At the DFT (r2SCAN) level, Ge (germanium) in Fd-3m ([210] tensile deformation with full transverse and shear relaxation) shows an energy relative to the unstrained structure at 1% tensile strain of 0.9 meV/atom, an energy relative to the unstrained structure at 2.5% tensile strain of 5.3 meV/atom, an energy relative to the unstrained structure at 5% tensile strain of 20.6 meV/atom, an energy relative to the unstrained structure at 7.5% tensile strain of 44.4 meV/atom, an energy relative to the unstrained structure at 10% tensile strain of 75.7 meV/atom and an energy relative to the unstrained structure at 12.5% tensile strain of 112.4 meV/atom. At the DFT (r2SCAN) level, an ordered alloy with Ga on 1 of 16 C sites in C in Fd-3m (neutral C15Ga cell of symmetry F-43m, in shear on (111) along [11-2], other stresses relaxed) shows an energy increase ΔE relative to the unsheared crystal at 21% shear strain of 237.5 meV/atom, an energy increase ΔE relative to the unsheared crystal at 22.8% shear strain of 273.0 meV/atom, an energy increase ΔE relative to the unsheared crystal at 23.6% shear strain of 290.6 meV/atom and an energy increase ΔE relative to the unsheared crystal at 24.1% shear strain of 295.0 meV/atom. At the DFT (r2SCAN) level, Ir (iridium) in Fm-3m (under equibiaxial tensile strain in the (111) plane, relaxed along the normal) shows an elastic strain energy per atom under a biaxial strain of 0.8% of 4.7 meV/atom, an elastic strain energy per atom under a biaxial strain of 2% of 27.7 meV/atom, an elastic strain energy per atom under a biaxial strain of 4% of 102.2 meV/atom and an elastic strain energy per atom under a biaxial strain of 6% of 212.5 meV/atom. At the DFT (r2SCAN) level, an ordered alloy with arsenic at a site fraction x = 1/8 on the nitrogen sublattice of AlN (aluminium nitride) in P63mc (wurtzite, charge-neutral Al8N7As supercell, space group P3m1, (10-10)[-12-10] shear, other stress components relaxed) shows an energy increase ΔE relative to the unsheared crystal at 17.5% shear strain of 100.6 meV/atom, an energy increase ΔE relative to the unsheared crystal at 19.2% shear strain of 117.0 meV/atom, an energy increase ΔE relative to the unsheared crystal at 21% shear strain of 133.3 meV/atom, an energy increase ΔE relative to the unsheared crystal at 24.5% shear strain of 166.0 meV/atom and an energy increase ΔE relative to the unsheared crystal at 28% shear strain of 199.0 meV/atom. At the DFT (r2SCAN) level, GaN (gallium mononitride) in P63mc (WZ, [2-1-10] compression, other σij = 0) (remark: past the peak, where the crystal may have given way; past the first instability in r2SCAN) shows a strain energy at 28% compressive strain of 1475.9 meV/atom. At the DFT (r2SCAN) level, Si (elemental silicon) in Fd-3m (under hydrostatic tension) shows an E_strain at 12% mean linear strain of 539.5 meV/atom, an E_strain at 14% mean linear strain of 688.6 meV/atom, an E_strain at 16% mean linear strain of 843.9 meV/atom and an E_strain at 18% mean linear strain of 1002.8 meV/atom. At the DFT (r2SCAN) level, InP (indium monophosphide) in F-43m (under hydrostatic tension) shows an E_strain at 0.8% mean linear strain of 3.2 meV/atom, an E_strain at 2% mean linear strain of 18.6 meV/atom, an E_strain at 4% mean linear strain of 68.9 meV/atom, an E_strain at 6% mean linear strain of 144.4 meV/atom, an E_strain at 8% mean linear strain of 239.3 meV/atom and an E_strain at 10% mean linear strain of 348.9 meV/atom. At the DFT (r2SCAN) level, Al2O3 (aluminum(III) oxide) in R-3c (corundum structure, (11-20)[1-100] shear, all other stress components relaxed) (remark: past the first instability in r2SCAN) shows an energy increase ΔE relative to the unsheared crystal at 17.5% shear strain of 117.4 meV/atom, an energy increase ΔE relative to the unsheared crystal at 19.2% shear strain of 135.9 meV/atom and an energy increase ΔE relative to the unsheared crystal at 21% shear strain of 153.5 meV/atom. According to DFT (r2SCAN), TaN (tantalum(III) nitride) in P-6m2 (WC structure, (0001) biaxial tension, equal in-plane strains, zero out-of-plane normal stress) has an elastic strain energy per atom under a biaxial strain of 12% of 614.5 meV/atom and an elastic strain energy per atom under a biaxial strain of 14% of 798.1 meV/atom. According to DFT (r2SCAN), RuAl in Pm-3m (in hydrostatic tension) (remark: run without spin, though a magnetic state lies lower at the highest stress) has an E_strain at 0.8% mean linear strain of 5.0 meV/atom, an E_strain at 2% mean linear strain of 30.6 meV/atom, an E_strain at 4% mean linear strain of 115.2 meV/atom, an E_strain at 6% mean linear strain of 243.2 meV/atom, an E_strain at 8% mean linear strain of 406.0 meV/atom and an E_strain at 10% mean linear strain of 596.1 meV/atom. According to DFT (r2SCAN), NiAl (nickel monoaluminide) in Pm-3m (strained along the (100) plane normal, no lateral cell relaxation) (remark: run without spin, though a magnetic state lies lower at the highest stress) has an energy relative to the unstrained structure at 1.2% tensile strain of 1.2 meV/atom, an energy relative to the unstrained structure at 3% tensile strain of 7.0 meV/atom, an energy relative to the unstrained structure at 6% tensile strain of 26.1 meV/atom, an energy relative to the unstrained structure at 9% tensile strain of 55.1 meV/atom, an energy relative to the unstrained structure at 12% tensile strain of 91.9 meV/atom and an energy relative to the unstrained structure at 15% tensile strain of 135.4 meV/atom. At the DFT (r2SCAN) level, GaAs (gallium monoarsenide) in F-43m (strained along the (100) plane normal, no lateral cell relaxation) shows an energy relative to the unstrained structure at 1.2% tensile strain of 1.2 meV/atom, an energy relative to the unstrained structure at 3% tensile strain of 7.3 meV/atom, an energy relative to the unstrained structure at 6% tensile strain of 28.3 meV/atom, an energy relative to the unstrained structure at 9% tensile strain of 61.9 meV/atom, an energy relative to the unstrained structure at 12% tensile strain of 106.8 meV/atom and an energy relative to the unstrained structure at 15% tensile strain of 161.9 meV/atom. At the DFT (r2SCAN) level, TiN (titanium(III) nitride) in Fm-3m (strained along the (111) plane normal, no lateral cell relaxation) shows an energy relative to the unstrained structure at 1.2% tensile strain of 2.4 meV/atom, an energy relative to the unstrained structure at 3% tensile strain of 14.1 meV/atom, an energy relative to the unstrained structure at 6% tensile strain of 53.8 meV/atom, an energy relative to the unstrained structure at 9% tensile strain of 116.2 meV/atom and an energy relative to the unstrained structure at 12% tensile strain of 198.9 meV/atom. At the DFT (r2SCAN) level, Cu (copper) in Fm-3m (under [110] uniaxial compressive stress) (remark: past the first instability in r2SCAN) shows a strain energy at 8% compressive strain of 58.1 meV/atom, a strain energy at 10% compressive strain of 101.3 meV/atom, a strain energy at 12% compressive strain of 162.9 meV/atom, a strain energy at 14% compressive strain of 247.4 meV/atom, a strain energy at 16% compressive strain of 360.6 meV/atom and a strain energy at 18% compressive strain of 509.1 meV/atom.